Computed values

RuCl₂(CO)₃* → RuCl(CO)₃* + Cl* on Ru(0001) precovered with 13.8 Al/nm², supercell area of 1.02 nm²
functional: harmonic transition-state theory on RPBE//rev-vdW-DF2
remark: may be too fast, as any rise to the separated fragments isn't counted
log10 γ at 300 °C, γ = reaction probability per gas-surface collision: 0.0

VAl₃ (vanadium trialuminide) (I4/mmm), D0₂₂-type, tensile strain along [110] with all other stress components relaxed
functional: DFT (PBEsol)
remark: not checked against measurements
nominal tensile strain at the stress maximum: 17.5 %

GaAs (gallium monoarsenide) (F4̄3m), Ni_Ga at the As core of the vacancy-type Frank partial, Burgers vector b = 1/3⟨111⟩, dislocation line ∥ ⟨110⟩, stacking fault plane (111), most stable core found, defect spacing along the line 16.0 Å
functional: DFT (r2SCAN)
remark: this method missed its lab check in Si
defect–dislocation interaction energy at defect charge q = 0, with attraction counted as positive: 0.80 eV

vapor-phase SiHCl insertion into a bond of MoO₂Cl₂ producing MoO₂(SiHCl₂)Cl
functional: ωB97X-D3(BJ)
remark: a species has a lower, rearranged form
ΔS_rxn at 298 K and 1 bar: -161.2 J/(mol K)
ΣZPE(products) − ΣZPE(reactants): 9.6 kJ mol⁻¹